First-principles data

Q: What does PBEsol give for LuInO$_2$F$_2$ (Pc, monoclinic)?
A: The average volume per atom is 13.0 Å³/atom.

Task: estimate the PBEsol result for Al$_8$P$_4$As$_3$Sb (P3m1, trigonal) (-0.75% strain applied along the [11$\bar{2}$0] axis).
Answer: average volume per atom 22.2 Å³/atom

Task: estimate the PET-OMat-S (machine-learned potential) result for Pt$_4$Au (C2/m, monoclinic).
Answer: average volume per atom 16.0 Å³/atom

Q: What does HSE06 give for RbCaAt3 (P63/mmc)?
A: The calculated min. direct gap is 3.302 eV.

Task: estimate the HSE06 result for WIrO$_4$ (Cmmm, orthorhombic).
Answer: calculated E$_{gap}$ 0.00 eV

Task: estimate the HSE06 result for wurtzite ZnO (P63mc) (+3% shear strain between [0001] and [11-20]).
Answer: calculated E$_{gap}$ 2.48 eV
When unstrained ZnO (hexagonal, P63mc) is measured, the band gap is 3.3 eV.

Task: estimate the SevenNet-l3i5 (machine-learned potential) result for SrMgAsO4F (C2/c).
Answer: polycrystalline shear modulus in the Voigt-Reuss-Hill approximation 36.07 GPa, Young's modulus (Voigt–Reuss–Hill average) 93.41 GPa, Poisson's ratio (Voigt–Reuss–Hill average) 0.295, aggregate compressional wave velocity V$_P$ 5.486 km/s, S-wave velocity of the polycrystalline material 2.959 km/s and θ$_D$ from elastic constants 412.0 K

Task: estimate the PBEsol result for YIr2Zn (R3m) (remark: without LO-TO splitting).
Answer: highest phonon wavenumber at q = 0 (without LO–TO splitting) 224 1/cm